First-principles data

According to LDA, ScBiS2 (C2/c) (remark: without LO-TO splitting) has a highest-frequency Γ mode without LO–TO splitting of 374 cm-1. According to r2SCAN, Ta3ZrVN5 (P3m1) has a ρ of 11.79 g/cm^3, a mean nearest-neighbour (NN) spacing of 2.189 Å, an a of 2.937 Å, a lattice parameter c of 14.23 Å and an avg. NN distance at the Zr site (6 neighbors) of 2.305 Å. At the SevenNet-l3i5+D3(BJ) (machine-learned potential) level, GeZr4S3Se7 (P3m1) shows a G_VRH of 17.20 GPa, an isotropic Young's modulus in the Voigt–Reuss–Hill (VRH) scheme of 44.26 GPa, a stiffness matrix element C11 of 102.5 GPa, a stiffness matrix element C12 of 34.50 GPa, a stiffness matrix element C13 of 14.10 GPa and a stiffness matrix element C33 of 34.23 GPa. At the r2SCAN level, ordered Cd0.25Zn0.75S (Amm2) (under biaxial strain of -0.8% in the (001) plane) shows a frequency of the lowest Γ-point optical mode (negative values denote imaginary frequencies) of 49.17 cm-1, an average ε∞ of 5.476 and a polarization-averaged long-wavelength refractive index of 2.340. At the HSE06 level, B7P2Bi3Sb2 (R3m) (7.5 GPa) shows an atomic volume of 16.0 Å³ per atom. At the r2SCAN level, Cu2TlAlSe2S2 (P1) shows a highest zone-center phonon frequency of the computed cell of 411.7 cm-1 and a Cu2TlAlSe4–Cu2TlAlS4 mixing energy (I-4 endmembers as reference) of 2.093 meV/atom. At the r2SCAN level, Ti6Rh2MnCo3 (I4mm) (remark: doubtful) shows a bulk modulus B0 of 181 GPa. At the PBEsol level, chalcopyrite MgSnSb2 shows a stiffness matrix element C13 of 32.61 GPa, a stiffness matrix element C33 of 52.98 GPa, a stiffness matrix element C44 of 21.77 GPa, a ν (Hill average) of 0.323, a longitudinal sound speed in the polycrystalline material of 3.599 km s⁻¹ and a shear sound speed (polycrystalline) of 1.839 km s⁻¹. At the PBEsol level, Pd5Pt (P4/mmm) (lattice parameters set to Pd5Ni values) (remark: without LO-TO splitting) shows a highest-frequency Γ mode without LO–TO splitting of 253 cm-1. At the GW (G0W0 from HSE06) level, YZnSbO (P4/nmm) shows a calculated band-gap energy of 1.01 eV. At the PBEsol level, KBeSb (P-6m2) shows a bulk modulus B0 of 33 GPa. According to PET-OMat-S (machine-learned potential), YPd2Ge2 (I4/mmm) (uniaxially strained by -0.5% along [100]) has an atomic volume of 18.5 Å³ per atom. At the r2SCAN level, PdNi2AgSn2 (Cmmm) (under biaxial strain of +2.4% in the (100) plane) shows a frequency of the lowest Γ-point optical mode (negative values denote imaginary frequencies) of 28.95 cm-1. According to PBEsol, HfTiGe2O8 (Cm) (remark: without LO-TO splitting) has a highest-frequency Γ mode without LO–TO splitting of 815 cm-1. At the PBEsol level, Cs2NbOF5 (I4mm) shows a bulk modulus B0 of 14 GPa. At the PBEsol level, PbZn4Te2Se3 (Cm) shows an atomic volume of 26.7 Å³ per atom.